Simulation summary

PBEsol run on InIrTiBa [F-43m] (remark: doubtful) finished: crystal density = 9.910 g/cm^3
PBEsol run on InZnGe₃ [Cm] finished: bulk modulus B_0 = 64 GPa